Calculated properties

| Crystal | Case | Method | Remark | Binding energy to a neighbouring Ti vacancy (positive if they attract) [eV] | Activation energy of the vacancy hop relative to Ti's own (barrier difference less binding) [eV] |
|---|---|---|---|---|---|
| substitutional Bi on the Ti site in amorphous Ti38B25N37 | site average | PBEsol on r2SCAN geometries | not checked against measurements; a learned potential made the glass; some hops differ from the host atom's; only 2 sites gave a value; sites were chosen for an easy hop of the host's atom | 0.60 | -1.35 |
| Sb on Ti's site in amorphous Ti38B25N37 | mean over sites | RPBE on r2SCAN geometries | not checked against measurements; a learned potential made the glass; some hops differ from the host atom's; sites were chosen for an easy hop of the host's atom | 0.59 | -0.92 |